DFT results

1. La2ScInO6 (lanthanum scandium indium oxide) (P21/c), [010], [001] shear strain component = +1.12%: MACE-MPA-0+D3(BJ) (machine-learned potential) strain energy per atom 0.380 meV atom⁻¹, shear stress τ 0.793 GPa
2. intermetallic Fe2CoNi (P4/mmm), [001], [100] shear strain component = +3%: EAM (force field) strain energy per atom 3.760 meV atom⁻¹, shear stress τ 3.494 GPa
3. corundum-type Ga2O3, +2.4% (0001) biaxial strain: r²SCAN strain energy per atom 17.00 meV atom⁻¹, direction-averaged in-plane stress σip (positive for tension) 11.30 GPa
4. ordered GaSe0.5S0.5 (P-6m2), -1% (0001) biaxial strain: PBE+D3(BJ) strain energy per atom 2.017 meV atom⁻¹, direction-averaged in-plane stress σip (positive for tension) -1.277 GPa
5. chalcopyrite CuInSe2 (I-42d), +1.5% shear strain between [100] and [001]: LDA strain energy per atom 0.500 meV atom⁻¹, shear stress τ 0.450 GPa
6. MgZn2O3 (Cm), +2.4% uniaxial strain along [100]: rigid-ion Morse (force field) strain energy per atom 1.993 meV atom⁻¹, tension-positive uniaxial stress 2.306 GPa
7. ordered Sc0.25Al0.75N (Cm), -1% (100) biaxial strain: PET-OMat-S (machine-learned potential) strain energy per atom 2.254 meV atom⁻¹, direction-averaged in-plane stress σip (positive for tension) -3.244 GPa
8. ordered In0.5Al0.5P (P-4m2), +1.6% biaxial strain in (001), no Poisson relaxation: GFN1-xTB (tight binding) strain energy per atom 5.665 meV atom⁻¹, direction-averaged in-plane stress σip (positive for tension) 2.299 GPa
9. intermetallic WMo2 (Fmmm), uniaxial strain ∥ [010]: +2%: MACE-MPA-0 (machine-learned potential) strain energy per atom 5.991 meV atom⁻¹, tension-positive uniaxial stress 6.022 GPa
10. Mg14SnSb (magnesium tin antimonide) (Amm2), +2.4% biaxial strain in (001), no Poisson relaxation: PET-MAD-S 1.6 (machine-learned potential) strain energy per atom 7.605 meV atom⁻¹, direction-averaged in-plane stress σip (positive for tension) 2.117 GPa
11. Ga3P2Sb (P3m1), -3% (0001) biaxial strain: PET-OMAD-S (machine-learned potential) strain energy per atom 19.07 meV atom⁻¹, direction-averaged in-plane stress σip (positive for tension) -4.630 GPa
12. TiTaSiGe (Pmmn), +2.4% biaxial strain in (100), no Poisson relaxation: MACE-MPA-0 (machine-learned potential) strain energy per atom 18.58 meV atom⁻¹, direction-averaged in-plane stress σip (positive for tension) 7.381 GPa
13. tetragonal GeO2, +2% [100] uniaxial strain, lateral dimensions fixed: rigid-ion Morse (force field) strain energy per atom 4.893 meV atom⁻¹, tension-positive uniaxial stress 8.153 GPa
14. Bi3SbTe6 (Pm), uniaxial strain ∥ [100]: +2.4%: PET-MAD-S 1.6+D3(BJ) (machine-learned potential) strain energy per atom 2.247 meV atom⁻¹, tension-positive uniaxial stress 0.865 GPa
15. B20 CoSi (P213), -3% (001) biaxial strain: GFN1-xTB (tight binding) strain energy per atom 24.52 meV atom⁻¹, direction-averaged in-plane stress σip (positive for tension) -11.96 GPa
16. Nb2TiVS8 (niobium titanium vanadium sulfide) (Cm), +1% (001) biaxial strain: PET-OMat-S (machine-learned potential) strain energy per atom 1.144 meV atom⁻¹, direction-averaged in-plane stress σip (positive for tension) 0.598 GPa
17. TaMo3S5Se3 (P3m1), +2% biaxial strain in the (0001) plane: PET-OMat-S+D3(BJ) (machine-learned potential) strain energy per atom 11.15 meV atom⁻¹, direction-averaged in-plane stress σip (positive for tension) 4.728 GPa
18. In3GaSe3S (P3m1), -4.5% biaxial strain in the (0001) plane, other dimensions held: PET-OMat-S+D3(BJ) (machine-learned potential) strain energy per atom 35.82 meV atom⁻¹, direction-averaged in-plane stress σip (positive for tension) -5.129 GPa
19. BaCaHf2O6 (barium calcium hafnium oxide) (Pm), uniaxial strain ∥ [010]: +0.75%: PET-MAD-S 1.6 (machine-learned potential) strain energy per atom 0.519 meV atom⁻¹, tension-positive uniaxial stress 1.633 GPa
20. Zn3S2Se (C222), +2.4% [010] uniaxial strain, lateral dimensions fixed: GGA-PBE strain energy per atom 2.941 meV atom⁻¹, tension-positive uniaxial stress 2.671 GPa
21. ordered Sn0.25Ge0.75O2 (P2), +2% [001] uniaxial strain, lateral dimensions fixed: rigid-ion Morse (force field) strain energy per atom 5.675 meV atom⁻¹, tension-positive uniaxial stress 8.936 GPa
22. Ga6SbBi5 (Pmm2), uniaxial strain ∥ [100]: +1.6%: MACE-MPA-0 (machine-learned potential) strain energy per atom 1.363 meV atom⁻¹, tension-positive uniaxial stress 0.834 GPa
23. Na3HF2 (C2/m), uniaxial strain ∥ [100]: -0.8%: GGA-PBE strain energy per atom 0.251 meV atom⁻¹, tension-positive uniaxial stress -0.506 GPa
24. Pb5Ge3O8 (Cm), -3% biaxial strain in (010), no Poisson relaxation: rev-vdW-DF2 strain energy per atom 8.014 meV atom⁻¹, direction-averaged in-plane stress σip (positive for tension) -2.562 GPa
25. Ag2InScO4 (silver indium scandium oxide) (P-3m1), -1% (0001) biaxial strain: GGA-PBEsol strain energy per atom 2.196 meV atom⁻¹, direction-averaged in-plane stress σip (positive for tension) -2.228 GPa
26. defect chalcopyrite CdGa2S4 (I-4), +3% uniaxial strain along [100]: GGA-PBEsol strain energy per atom 2.246 meV atom⁻¹, tension-positive uniaxial stress 1.167 GPa
27. Ga3AlO6 (Cm), +3.6% uniaxial strain along [100], other dimensions held: CHGNet 0.3.0 (machine-learned potential) strain energy per atom 7.690 meV atom⁻¹, tension-positive uniaxial stress 6.305 GPa
28. SnSi11 (tin silicide) (Cm), uniaxial strain ∥ [001]: -1.5%: PET-OMAD-S (machine-learned potential) strain energy per atom 1.877 meV atom⁻¹, tension-positive uniaxial stress -1.896 GPa
29. CoF2 (cobalt fluoride) (P42/mnm), [100], [001] shear strain component = +2.25%: MACE-MPA-0 (machine-learned potential) strain energy per atom 0.540 meV atom⁻¹, shear stress τ 0.616 GPa
30. ordered Sn0.2Si0.3Ge0.5 (Imm2), -1% (001) biaxial strain: PET-OMAD-S (machine-learned potential) strain energy per atom 1.357 meV atom⁻¹, direction-averaged in-plane stress σip (positive for tension) -0.943 GPa
31. GeBi4Te7 (P-3m1), +3% biaxial strain in the (0001) plane: rev-vdW-DF2 strain energy per atom 11.30 meV atom⁻¹, direction-averaged in-plane stress σip (positive for tension) 1.757 GPa
32. MgPt3N3F3 (Pm), -2% (001) biaxial strain: PET-MAD-S 1.6 (machine-learned potential) strain energy per atom 13.11 meV atom⁻¹, direction-averaged in-plane stress σip (positive for tension) -7.735 GPa